Calculated properties

Q: What does HSE06 + spin-orbit coupling give for electrons in monoclinic ordered GeSe0.2S0.8 in C2/m?
A: The S (900 K, doping 1e+18 cm⁻³) is 55 uV/K, the S (900 K, doping 1e+19 cm⁻³) is -73 uV/K, the S (900 K, doping 1e+20 cm⁻³) is -203 uV/K and the S (900 K, doping 1e+21 cm⁻³) is -89 uV/K.

Task: estimate the r2SCAN + spin-orbit coupling result for electrons in monoclinic KB21H18 in C2.
Answer: S (900 K, doping 1e+18 cm⁻³) -761 uV/K, S (900 K, doping 1e+19 cm⁻³) -563 uV/K, S (900 K, doping 1e+20 cm⁻³) -364 uV/K and S (900 K, doping 1e+21 cm⁻³) -163 uV/K

Q: What does r2SCAN + spin-orbit coupling give for holes in monoclinic C4H10CaN2O10 in C2/c (remark: The holes are so heavy that they may hop rather than move in bands, which the calculation assumes)?
A: The S (900 K, doping 1e+18 cm⁻³) is 790 uV/K, the S (900 K, doping 1e+19 cm⁻³) is 592 uV/K, the S (900 K, doping 1e+20 cm⁻³) is 393 uV/K and the S (900 K, doping 1e+21 cm⁻³) is 192 uV/K.

Q: What does r2SCAN + spin-orbit coupling give for holes in cubic NaCaIrH6 in F-43m (remark: The holes are so heavy that they may hop rather than move in bands, which the calculation assumes)?
A: The S (900 K, doping 1e+18 cm⁻³) is 865 uV/K, the S (900 K, doping 1e+19 cm⁻³) is 667 uV/K, the S (900 K, doping 1e+20 cm⁻³) is 469 uV/K and the S (900 K, doping 1e+21 cm⁻³) is 267 uV/K.

Q: What does HSE06 + spin-orbit coupling give for electrons in beta-MoGe2 in I4/mmm?
A: The S (900 K, doping 1e+18 cm⁻³) is -15 uV/K, the S (900 K, doping 1e+19 cm⁻³) is -16 uV/K, the S (900 K, doping 1e+20 cm⁻³) is -21 uV/K and the S (900 K, doping 1e+21 cm⁻³) is -65 uV/K.

Task: estimate the HSE06 + spin-orbit coupling result for holes in Ba3TeS2 in P-3m1.
Answer: S (900 K, doping 1e+18 cm⁻³) 629 uV/K, S (900 K, doping 1e+19 cm⁻³) 432 uV/K, S (900 K, doping 1e+20 cm⁻³) 241 uV/K and S (900 K, doping 1e+21 cm⁻³) 110 uV/K

Task: estimate the r2SCAN + spin-orbit coupling result for electrons in Na2GeS3 in P21/c.
Answer: S (900 K, doping 1e+18 cm⁻³) -716 uV/K, S (900 K, doping 1e+19 cm⁻³) -518 uV/K, S (900 K, doping 1e+20 cm⁻³) -323 uV/K and S (900 K, doping 1e+21 cm⁻³) -137 uV/K

Q: What does HSE06 + spin-orbit coupling give for holes in tetragonal Ca2Sb in I4/mmm?
A: The S (900 K, doping 1e+18 cm⁻³) is -180 uV/K, the S (900 K, doping 1e+19 cm⁻³) is -136 uV/K, the S (900 K, doping 1e+20 cm⁻³) is 213 uV/K and the S (900 K, doping 1e+21 cm⁻³) is 162 uV/K.

Q: What does HSE06 + spin-orbit coupling give for electrons in fcc scandium(III) hydride?
A: The S (900 K, doping 1e+18 cm⁻³) is -17 uV/K, the S (900 K, doping 1e+19 cm⁻³) is -17 uV/K, the S (900 K, doping 1e+20 cm⁻³) is -18 uV/K and the S (900 K, doping 1e+21 cm⁻³) is -28 uV/K.

Task: estimate the r2SCAN + spin-orbit coupling result for electrons in triclinic BiCuW2O8 in P-1 (remark: The undoped crystal's own electrons and holes change the coefficient by 10 μV/K or more up to 10¹⁹ per cm³ at 900 K, and the second set's often at heavier doping and lower temperature too. Those values hang on the gap, and on giving electrons and holes the same relaxation time. r2SCAN usually makes a gap too narrow. HSE06 gives these bands a gap of 1.81 eV).
Answer: S (900 K, doping 1e+18 cm⁻³) -466 uV/K, S (900 K, doping 1e+19 cm⁻³) -512 uV/K, S (900 K, doping 1e+20 cm⁻³) -340 uV/K and S (900 K, doping 1e+21 cm⁻³) -148 uV/K

Q: What does r2SCAN + spin-orbit coupling give for electrons in monoclinic Ag3SiF7 in Cm?
A: The S (900 K, doping 1e+18 cm⁻³) is -574 uV/K, the S (900 K, doping 1e+19 cm⁻³) is -377 uV/K and the S (900 K, doping 1e+20 cm⁻³) is -189 uV/K.

Q: What does HSE06 + spin-orbit coupling give for electrons in rhombohedral ordered Mg0.5Hg0.5Se in R3m?
A: The S (900 K, doping 1e+18 cm⁻³) is -353 uV/K and the S (900 K, doping 1e+19 cm⁻³) is -173 uV/K.